Computed values

Formula, Space group, System, Functional, Remark, Result
Mg3Sc12Zr, P4/mmm, "Hf substituting for Sc (site 2 of 5), 1 in 24", DFT-r2SCAN, -, lattice parameter along the a axis 4.600 Å; c 18.30 Å; ⟨d⟩ from the doped site to its 12 NNs 3.205 Å; relative change in volume per atom -0.354 %
trigonal MoWTa2S8, P3m1, -, r2SCAN+rVV10, -, lattice parameter along the a axis 3.249 Å; c 24.70 Å
monoclinic Mo3WSe4Te4, Cm, "2D form, 2 ML", HSE06+D3, -, average nearest-neighbor distance 2.577 Å; vertical height h between the lowest and highest atoms 10.28 Å; average interlayer distance d 6.813 Å
CsRbBr2F2, I4mm, "K substituting for Rb, 1 in 5", DFT-HSE06, -, calculated largest Eg near the Fermi energy 3.772 eV; calculated gap between the highest occupied and lowest unoccupied levels 3.772 eV
monoclinic InBi3S6, Cm, "substitutional Si impurity at the Bi site (Si(Bi)) (site 3 of 3), site fraction 1/9", r2SCAN+rVV10, -, substitutional energy 0.86 eV
monoclinic Ga4Ir2Sc3, C2/m, -, DFT-PBEsol, without LO-TO splitting, highest optical phonon frequency at Γ 278 cm-1
SnAg2, -, "(100)-oriented film, thickness ≈ 7 Å, Zr substituted for the outermost Sn", DFT-r2SCAN, doubtful, density of states within about 0.2 eV of the Fermi energy 0.682 states/eV per atom
Ga2Ti, -, "(001)-oriented film, thickness ≈ 12 Å, Al substituted for the outermost Ga", DFT-PBEsol, -, WF 4.21 eV
VIrAl2, Fm-3m, -, DFT (LDA), -, magnetic moment per atom 0.63 μ_B/atom
(0001) rhombohedral AlCo2Fe2 surface, R-3m, 12.4 Å slab, DFT-r2SCAN, -, WF 4.13 eV
(110) cubic AlCo3 surface, Fm-3m, 5.9 Å slab, HISS, doubtful: it includes the strain energy of another functional's geometry, E_surf 1.71 J/m^2
(100) tetragonal Al4Ag5 surface, I4/mmm, 8.7 Å slab, DFT-HSE06, -, density of states within about 0.2 eV of the Fermi energy 0.258 states/eV per atom
tetragonal Rh6NbHf, P4/mmm, -, DFT-r2SCAN, -, density of states within about 0.4 eV of the Fermi energy 0.691 states/eV per atom
triclinic Lu3La5Si8O28, P1, -, DFT-r2SCAN, -, static relative permittivity 12.1
tetragonal In2BP3, I-4m2, -, DFT-HSE06, -, calculated largest Eg near the Fermi energy 1.041 eV; calculated gap between the highest occupied and lowest unoccupied levels 1.041 eV
(10-11) hexagonal Sn6V6Hf surface, P6/mmm, 8.3 Å slab, optB88-vdW, -, density of states within about 0.2 eV of the Fermi energy 0.731 states/eV per atom